With DFT-r2SCAN, we obtain for chalcopyrite BeSnP$_2$ an elastic constant (C11) of 133 GPa, an elastic constant (C12) of 53.6 GPa, an elastic constant (C13) of 51.6 GPa, an elastic constant (C33) of 133 GPa, an elastic constant (C44) of 67.3 GPa and an elastic constant (C66) of 69.4 GPa.

Calculations on CaSeO$_3$ (Pnma, No. 62) with DFT-r2SCAN yield a rms displacement at 298 K (Ca, a) of 0.097 Å, a rms displacement at 298 K (Ca, b) of 0.091 Å, a rms displacement at 298 K (Ca, c) of 0.092 Å, a rms displacement at 298 K (Se, a) of 0.083 Å, a rms displacement at 298 K (Se, b) of 0.093 Å and a rms displacement at 298 K (Se, c) of 0.081 Å.

With DFT-r2SCAN, we obtain for Zn2Ge2AsP3 (C2) (at 300 K) a lattice thermal conductivity of 28 W/(m K), an isotopically pure lattice thermal conductivity of 29 W/(m K), a lattice thermal conductivity in 100 nm grains of 8.5 W/(m K), a lattice thermal diffusivity of 16 mm²/s, an isochoric heat capacity of 1.80 MJ/(m³ K) and a heat capacity weighted anharmonic linewidth percent of frequency of 0.70.

With r2SCAN+SOC, we obtain for holes in Sr2NbO3N (Cmcm) (remark: The undoped crystal's own electrons and holes change the coefficient by 10 μV/K or more up to 10¹⁸ per cm³ at 900 K, and the second set's often at heavier doping and lower temperature too. Those values hang on the gap, and on giving electrons and holes the same relaxation time. r2SCAN usually makes a gap too narrow. HSE06 gives these bands a gap of 1.52 eV) a Seebeck coefficient at 300 K (doping 1e+18 per cm³) of 524 μV/K, a Seebeck coefficient at 300 K (doping 1e+19 per cm³) of 326 μV/K, a Seebeck coefficient at 300 K (doping 1e+20 per cm³) of 132 μV/K and a Seebeck coefficient at 300 K (doping 1e+21 per cm³) of 20 μV/K.

With DFT-r2SCAN, we obtain for Sc$_4$InS$_2$ (Cmcm, No. 63) a plasma energy of 2.7 eV, a root mean square Fermi speed of 0.30 ×10⁶ m/s, a states of both spins at Fermi level of 0.65 per eV per atom, an electron phonon coupling lambda of 0.37, a transport electron phonon coupling of 0.41 and a phonon energy below which half of the transport coupling lies of 18 meV.

With r2SCAN+rVV10, we obtain for HfTe$_3$ (P2$_1$/m, No. 11) a volume of 29.1 Å³ per atom.

With DFT-r2SCAN, we obtain for AgScCr$_2$O$_8$·2H$_2$O (P$\bar{1}$, No. 2) a highest phonon frequency of 3527 cm-1, a highest longitudinal phonon frequency at gamma of 3527 cm-1, a mean phonon frequency of 658 cm-1, a Debye temperature of the mean phonon frequency of 1263 K, a widest phonon gap of 1842 cm-1 and a zero point energy of 122.4 meV/atom.

Calculations on Pb2(SO4)F2 (C2/c) with DFT-r2SCAN yield a nearest neighbours (S–O) of 1.48 Å and a nearest neighbours (Pb–F) of 2.47 Å.